DFT results

* alpha-quartz silica [P3221], Zr-on-Si substitution (ZrSi), charge -1, spin 1/2, about C2 symmetry, nucleus: Si with 4 O at 1.58 to 1.63 Å, 3.21 Å from the atom with the most spin, mean of 2 alike: PBEsol on HSE06 geometries (remark: a lower, rearranged state exists; the isotropic part lacks core polarization) isotropic ²⁹Si hyperfine coupling a 3.65 MHz, axial ²⁹Si hyperfine coupling b (A∥ = a + 2b) 0.36 MHz
* amorphous InGaZnO4 quenched at 270 K/ps, Ga atom (bonded to 5 O; 3.23 Å from the defect) at interstitial H (charge -1; as H on metal; nearest metals Ga at 1.7 Å, Ga at 1.8 Å, Ga at 2.5 Å, In at 2.8 Å and Ga at 3.2 Å): HSE06 on r²SCAN geometries (remark: such values missed their lab check; a learned potential made the glass; usually not the lowest form at this charge; includes a lasting rearrangement of the glass; the sign means little, as η is near 1) quadrupole coupling C_Q of ⁷¹Ga -22.9 MHz
* P21/c HfO2, epitaxially strained to the (001) plane of the polar phase at +1% biaxial strain, in its own lowest-energy orientation: r²SCAN+rVV10 density 10.159 g/cm³, effective polar phonon frequency 337 cm-1
* silicon nitride [P63/m], β-Si3N4 type, [10-10] tension, other stress components relaxed: r²SCAN volume change (at 1% tensile strain) 0.5 %, volume change (at 2.5% tensile strain) 1.2 %, volume change (at 5% tensile strain) 2.4 %, volume change (at 7.5% tensile strain) 3.7 %, volume change (at 10% tensile strain) 5.0 %, volume change (at 12.5% tensile strain) 6.4 %